Calculated properties

r2SCAN predicts that diffusion of the Si self-interstitial along the coincidence interface of B20 CoSi(001) with bcc Ta(110) (matched at 6:15 surface cells, rotated by 1°, Ta strained by 2.7% and -3.2%) (remark: this method missed its lab check; an idealized interface; the host has moments that may be an artifact; not relaxed in its magnetic state; the defect's lowest form includes an antisite, and might come apart; r2SCAN probably overstates its magnetism; the interface was relaxed in a higher electronic state) has a segregation energy of the defect from the CoSi lattice interior (negative = trapped at the boundary) of -4.62 eV.
PBEsol gives diffusion of the interstitial N along the coincidence interface of B20 CoSi(001) with Ti-terminated TiN(111) (matched at 6:15 surface cells, rotated by 0°, TiN strained by 1.5% and -2.4%) (remark: the same calculation in r2SCAN missed its lab check; an idealized interface; not relaxed in its magnetic state; the interface was relaxed in a higher electronic state) a segregation energy of the defect from the CoSi lattice interior (negative = trapped at the boundary) of -3.71 eV.